According to LDA, Pb2ZnS2Se in P3m1 (remark: without LO-TO splitting) has a highest zone-center phonon frequency of 246 cm-1.
At the PBE level, AgHgS in Cmcm, #63 shows a calculated band gap of 0.00 eV.
At the MACE-MPA-0+D3(BJ) (machine-learned potential) level, As₂GaIn₃P₂ in P-4m2, #115 (remark: without LO-TO splitting) shows a highest zone-center phonon frequency of 329 cm-1.
According to vdW-DF, Mo₃S₃Se₅W in P3m1, #156 (+3% biaxial (0001) strain at constant perpendicular cell length) has a calculated band gap of 0.32 eV.
At the r2SCAN level, BaCaO₆Sn₂ in P4/mmm, #123 shows a calculated band gap of 2.07 eV.
At the rev-vdW-DF2 level, Lu2AuAlSe5 in P3m1 (at 2 GPa) shows a change in volume of -3.929 %.
According to PBEsol, AgMg in Pm-3m, #221 (at the lattice parameters of YAg) has an elastic constant C44 of 20.83 GPa, a Poisson's ratio (Hill average) of 0.180, a longitudinal speed of sound in a polycrystal of 2.533 km/s and an elastic Debye temperature of 182.5 K.
At the rev-vdW-DF2 level, moschelite (dimercury diiodide) shows a hole mass (harmonic mean over directions) of 0.547 m_e.
According to PBEsol, As₄Si₃ in P31c, #159 (ε_biax = -1.2% in the (0001) plane) has a volume of 22.3 Å³/atom.
At the PBE+D3(BJ) level, MgCaCl2Br2 in Cm shows a density of 3.024 g/cm³, a mean distance to the nearest neighbour of 2.612 Å, a lattice constant a of 12.38 Å, a lattice constant b of 3.918 Å, a lattice constant c of 6.848 Å and a β of the conventional cell of 102.7 °.
According to vdW-DF, As₂BiGa₄Sb in Pmm2, #25 has a formation energy of -0.20 eV/atom.
At the PBE level, Mg3S2Se in P3m1 shows a calculated band gap of 2.64 eV.